DFT results

BEEF-vdW gives N substituting for O in RaSrNiWO6 (space group F-43m) (1 in 24) (remark: not the ground state; doubtful: it includes the strain energy of another functional's geometry) an energy of substitution of 4.50 eV.
GGA-PBEsol predicts that In at the Cu position in stannite-type Cu$_{2}$HgSiTe$_{4}$ (1 in every 8 substituted) (remark: doubtful) has an energy of substitution of 1.05 eV.
GGA-PBEsol gives Si at the As position in BaSbAs (space group P3m1) (1 in every 9 substituted) an energy of substitution of 0.82 eV.
r2SCAN+rVV10 predicts that Si at the Se position (3-fold site) in Bi$_{2}$Se$_{3}$O$_{10}$ (space group C2/c) (1 in every 6 substituted) (remark: doubtful: it includes the strain energy of another functional's geometry) has an energy of substitution of -4.90 eV.
mBEEF gives Ga at the Ag position in 3R-AgInO$_{2}$ (1 in every 7 substituted) (remark: doubtful: it includes the strain energy of another functional's geometry) an energy of substitution of -0.34 eV.
HSE predicts that Mo substituting for Nb in NbAu (space group Cmme) (1 in 16) has an energy of substitution of 0.51 eV.
optB88-vdW predicts that Fe at the Sn position in NbSnS$_{2}$Se$_{2}$ (space group P$\bar{3}$m1) (1 in every 4 substituted) (remark: doubtful: it includes the strain energy of another functional's geometry) has an energy of substitution of 0.03 eV.
r²SCAN gives Sn at the Cu position (site 1 of 2) in kesterite-type Cu$_{2}$ZnGeTe$_{4}$ (1 in every 10 substituted) an energy of substitution of 1.75 eV.